HSE06 on r2SCAN geometries gives an O atom (bonded to 1 In and 2 Zn at 1.89 to 2.06 Å) in amorphous ternary oxide containing indium and zinc in a mole ratio of 1 to 1 (defect-free, melt-quenched sample 5) (remark: such values missed their lab check; a learned potential made the glass) a ¹⁷O quadrupolar coupling constant C_Q of -3.41 MHz.
LAK on r2SCAN geometries predicts that an O atom (bonded to 1 In, 1 Ga and 2 Zn; 3.62 Å from the defect) at an O vacancy holding one H (charge -1; as H on metal; the missing O was bonded to 2 Ga and 1 Zn; nearest metals Ga at 1.4 Å, Ga at 2.1 Å, Zn at 2.6 Å, Ga at 2.9 Å and Ga at 3.1 Å) in amorphous In-Ga-Zn-O (In:Ga:Zn = 1:2:1) (remark: such values missed their lab check; a learned potential made the glass; it may ionize in a larger cell; metals trap two of the electrons, and in HSE06 such forms are almost never as stable as charge +1; the sign means little, as η is near 1) has a ¹⁷O quadrupolar coupling constant C_Q of 2.12 MHz.
HSE06 on r2SCAN geometries gives an O atom (bonded to 2 In and 1 Zn; 2.93 Å from the defect) at an O vacancy holding one H (charge -1; as H on metal; the missing O was bonded to 3 In and 1 Zn; nearest metals In at 1.7 Å, Zn at 1.7 Å, In at 2.1 Å, In at 2.5 Å and Ga at 3.6 Å) in amorphous InGaZnO4 (remark: such values missed their lab check; a learned potential made the glass; it may ionize in a larger cell; metals trap two of the electrons, and in HSE06 such forms are almost never as stable as charge +1) a ¹⁷O quadrupolar coupling constant C_Q of 5.50 MHz.
DFT-r2SCAN gives an O atom (bonded to 1 Ga and 2 Zn; 3.91 Å from the defect) at an O vacancy (charge +2; the missing O was bonded to 1 Ga and 3 Zn; nearest metals Ga at 2.1 Å, Zn at 2.7 Å, Zn at 2.8 Å, Zn at 2.9 Å and Ga at 3.2 Å) in amorphous ternary oxide containing gallium and zinc in a mole ratio of 1 to 1 (remark: such values missed their lab check; a learned potential made the glass; includes a lasting rearrangement of the glass) a ¹⁷O quadrupolar coupling constant C_Q of 4.31 MHz and an electric-field-gradient (EFG) asymmetry η of 0.79.